Simulation summary

Within LC-ωPBE-D3(BJ)/SMD//B3LYP-D4 with no outer waters, the aqueous conversion of [ReO3(C6H5O2)(H2O)] (distorted octahedral, singlet, ligand bound by 1 phenolic O and 1 phenolic OH, protonated at coordinated phenolic O) to [ReO3(C6H5O2)] (trigonal bipyramidal, singlet, ligand bound by 1 phenolic O and 1 phenolic OH, protonated at coordinated phenolic O) (balanced by liquid water; ligand, in any protonation state: catecholate) (remark: not checked against measurements) is found to have a standard Gibbs energy change (ΔG°, 25 °C) of -8.2 kJ/mol.

Au on Si's site next to Sn on Si's site in diamond cubic Si in Fd-3m (net spin 2 μB at charge +1 and 1 μB at charge 0) was studied in DD-r2SCAN (remark: the spin is unsure), where its configuration-coordinate difference ΔQ between the q = +1 and q = 0 equilibrium geometries equals 2.24 amu^½ Å and its maximum atomic displacement between charge states +1 and 0 equals 0.11 Å.

The band of the O-H stretch of OH bonded to Hf (one mode per cell) at the reacting site before the step OH* + MeSO3H → O3SMe* + H2O on hydroxylated m-HfO2(-111) with 2.3 terminal and 2.3 bridging OH groups per nm² (in-plane cell area of 1.3 nm²) was studied in PBEsol (remark: not checked against measurements), where its absolute IR intensity A per cell (E-field perpendicular to the surface) equals 10 km/mol.

Within r2SCAN+rVV10 on r2SCAN geometries, cleavage along the (111) plane of tantalum nitride (TaN) in Fm-3m (fracture surfaces ending in Ta and N layers respectively, originally 1.27 Å apart) (remark: not checked against measurements; in r2SCAN the structure is unstable, or nearly so, even before it's strained) is found to have a σ_max of the rigid traction–separation curve (estimated at the r²SCAN peak position) of 44.6 GPa.